Simulation summary

crystal  system  functional  remark  result
amorphous Ta2O5 layer between (001)-oriented TiN electrodes with an additional 5.2 oxygen atoms per square nanometre  Ti atom (bonded to 3 O at 1.82 to 2.17 Å and 2 N at 2.09 to 2.21 Å; bonded to the added O; 1.0 Å outside the electrode's outer plane) at interstitial O (1.8 Å into the amorphous Ta2O5 from the electrode's outer plane) in a stack  LAK ΔSCF on r2SCAN geometries  atoms' shifts narrowly missed their lab check; one small model of the interface; includes a wider rearrangement of the stack  Ti 2p chemical shift relative to the same atom in the absence of the defect 0.28 eV
NH2 adsorbed on Ru(10-15) precovered with 1.2 dmpd per nm²  1.69 nm² cell, dmpd: 2,4-dimethylpentadienyl  r2SCAN+rVV10//rev-vdW-DF2  the same calculation in rev-vdW-DF2 missed its lab check on clean surfaces  formation energy with NH3(g) and H2(g) as reference states -1.15 eV
elementary step SiCl2I2* → SiClI2* + Cl* at the Co/Si-terminated (110) surface of CoSi2  -  r2SCAN+rVV10//rev-vdW-DF2  the same calculation in rev-vdW-DF2 missed its lab check  intrinsic activation energy of the surface step, from the adsorbed reactant 0.80 eV; transition-state energy relative to the gas-phase reactant -0.26 eV
the gas-phase dissociation PMe2(tBu) → PMe2 + tBu  -  PBE0-D3(BJ)//ωB97X-D3(BJ)  not checked against measurements  dissociation energy at 0 K 2.60 eV